{"formula": "hydroxylated (-111) surface of monoclinic HfO2 with 2.3 terminal and 2.3 bridging OH groups per nm²", "case": "F atom (bonded to Cl) of intact adsorbed ClF3, areal coverage of 0.76 per square nanometer", "xc": "PBEsol ΔSCF on r2SCAN+rVV10 geometries", "remark": "not checked against measurements; partly dissociated, with a bond stretched by over 18%; at best metastable, as a reacted form is lower; less sure, as electrons probably drifted into a level that the hole pulls down", "F 1s CLS (ref. F bonded to Cl in ClF3 gas, heavy-neighbour distance 1.61 Å) [eV]": -5.47}
{"formula": "amorphous InGaZnO4 (cooled at 3 K/ps)", "case": "O atom (bonded to 1 In, 1 Ga and 1 Zn; 3.48 Å from the defect) at interstitial H (charge +1; as a hydroxyl; nearest metals Zn at 2.4 Å, In at 2.7 Å, Zn at 2.9 Å, Ga at 3.0 Å and Zn at 3.0 Å)", "xc": "LAK on r2SCAN geometries", "remark": "such values missed their lab check; a learned potential made the glass; includes a lasting rearrangement of the glass", "NQCC C_Q for ¹⁷O [MHz]": 4.85}
{"formula": "a free-standing (11-20) film of 2 cation layers cut from α (corundum, R-3c) Ga2O3", "case": "indexed on a 5.0 × 5.0 × 13.4 Å cell, bare", "xc": "one-shot HSE06 on r2SCAN+rVV10 orbitals and geometries", "remark": "not checked against measurements; it may have no barrier to the lower form; only metastable; the k-mesh can miss a band edge", "bulk-referenced electron affinity (average of the two surfaces) [eV]": 4.53}
{"formula": "Cu substituting for Co at the coincidence interface of Si-terminated CoSi2(111) with N-terminated WC-type TaN(0001)", "case": "solute at the most compressed of the Co sites, 0.86 nm² of interface per solute, matching 7:12 surface unit cells, rotated 10.9°, TaN at -2.2% and -2.2% strain", "xc": "r2SCAN meta-GGA", "remark": "not checked against measurements; an idealized interface, with no sites tried inside the TaN; a lower structure may exist; the clean interface may be only metastable", "energy change on moving the solute from a substitutional site in bulk CoSi2 to the segregation site [eV]": 0.23}
{"formula": "clean TiN(100) slab", "case": "C atom (bonded to N and 2 C; 3.3 Å above the adsorbate-free surface's top heavy atom) of intact adsorbed benzotriazole, areal coverage of 0.86 per square nanometer", "xc": "r2SCAN on r2SCAN+rVV10 geometries", "Q_Bader of C (ground state) [e]": 0.39, "final-state Bader charge of C, including the core-hole charge [e]": -0.82, "Bader electrons gained by the adsorbate upon core-hole creation (overestimates the charge transfer)": 0.90}
{"formula": "HfO2 in the tetragonal P42/nmc structure with Gd replacing 6.25% of the cations, charge-balanced by vacancies on 1.56% of the O sites", "case": "in-plane cell vectors of the polar phase's (111) plane scaled by +3% biaxial strain, own orientation of lowest energy, one special quasi-random Hf30Gd2O63 cell", "xc": "r2SCAN+rVV10", "remark": "not checked against measurements; the tetragonal cell is distorted, and is tetragonal only on average", "one third of the trace of the optical dielectric tensor": 4.64}
{"formula": "α-cristobalite SiO2(101) with 4.9 single silanols per nm²", "case": "C atom (in C12H15HfO; bonded to H, 2 C and Hf; one of 8 alike) of the adsorbed product of the step O-Hf(MeCp)2(OMe)* + H2O + H2O → O-Hf(MeCp)2(OH)* + MeOH + H2O (earlier: Hf(MeCp)2Me(OMe) binds at O-H and loses Me as CH4), coverage 0.61 per nm²", "xc": "r2SCAN+rVV10", "remark": "the product may have lower forms", "bond distance R(C–H) [Å]": 1.08, "minimum C–C bond length [Å]": 1.41, "longest C–C bond length [Å]": 1.42, "bond distance R(C–Hf) [Å]": 2.51, "height along the surface normal, measured from the adsorbate-free slab's topmost heavy atom [Å]": 3.6}
{"formula": "gaseous SnCl2(NMe3)", "xc": "PBE0-D3(BJ)", "electric dipole moment [D]": 6.08, "energy of the highest occupied molecular orbital [eV]": -6.96, "calculated HOMO-LUMO separation [eV]": 5.88, "zero-point correction [kJ mol⁻¹]": 329.2, "S°_298 [J/(mol K)]": 430, "harmonic frequency of the mode with the highest IR intensity [cm-1]": 3027}
{"formula": "SiH2(NEt2)2 adsorbed on amorphous Si3N4 with 4.3 NH2 and 4.3 NH per nm²", "case": "coverage 0.43 per nm², intact", "xc": "r2SCAN+rVV10", "remark": "not checked against measurements; one small patch, and a learned potential made the glass; the surface is metastable, as it has a lower form", "E_slab+ads − E_slab − E_ads,free [eV]": -0.90}
{"formula": "Pd2Si (palladium silicide)", "sg": "P-62m", "case": "Pd_Si defect, crystallographic site, multiplicity 2, oriented site-symmetry symbol -6.., lowest-energy form of this kind found", "xc": "r2SCAN meta-GGA", "remark": "the crystal distorts easily, so it may depend on the cell", "relaxation volume in a 108-site supercell [Å³]": 11.2, "QTAIM charge of the Pd antisite atom [e]": -0.31}
{"formula": "a parallel bilayer of InSe sliding from AbbA BccB to AbbA CaaC stacking", "case": "at -1% biaxial strain, sites lettered from the bottom, anions in capitals", "xc": "rev-vdW-DF2", "remark": "not checked against measurements; sensitive to the choice of valence shells", "interlayer binding energy [meV/Å^2]": 15.87, "activation energy for interlayer sliding [meV per unit cell]": 18.49, "areal sliding energy barrier [meV/Å^2]": 1.338, "critical shear stress for interlayer sliding [MPa]": 294}
{"formula": "LaNiIn", "sg": "P-62m", "case": "r2SCAN structure", "xc": "LAK", "Sharvin conductance per unit area through the (0001) plane [×10¹⁵ S/m²]": 0.577, "Sharvin conductance per unit area through the (10-10) plane [×10¹⁵ S/m²]": 0.355, "Sharvin conductance per unit area through the (11-20) plane [×10¹⁵ S/m²]": 0.357, "Sharvin conductance per unit area through the (10-11) plane [×10¹⁵ S/m²]": 0.538}